Computed values

At the r2SCAN meta-GGA level, the (110) surface of Ni4B3 (space group C2/c) (ending in B over B and 2 Ni) shows a perpendicular relaxation of the outermost boron atoms away from the slab's central plane of -0.17 Å.